| formula | theory | remark | result |
|---|---|---|---|
| gas-phase formation of SiHCl₂SiHCl₂ and HCl from SiHCl₃ and SiH₂Cl₂ by silylation | r2SCAN-D4//ωB97X-D3(BJ) | not checked against measurements | activation enthalpy at 298 K relative to the separated reactants on the singlet surface 236.1 kJ/mol |
| gas-phase reaction Mo(OMe)4 → MoH(OMe)3 + HCHO | ωB97M(2)//PBE0-D3(BJ) | not checked against measurements; the saddle lies below the separated products; a ground state's spin is unsure; the products need a change of spin | one-step enthalpic barrier at 298 K 78.6 kJ/mol |
| gas-phase reaction HfCl3(OEt) → HfCl3(OH) + C2H4 | ωB97M(2)//PBE0-D3(BJ) | not checked against measurements | one-step enthalpic barrier at 298 K 254.8 kJ/mol |
| the gas-phase protolysis CoCp2 + N2H4 → Co(NH2NH)Cp + CpH | PBE0-D3(BJ)//ωB97X-D3(BJ) | the same calculation in ωB97M-V missed its lab check on activation energies | enthalpy barrier at 298 K with respect to the free reactants on the doublet potential energy surface 104.6 kJ/mol |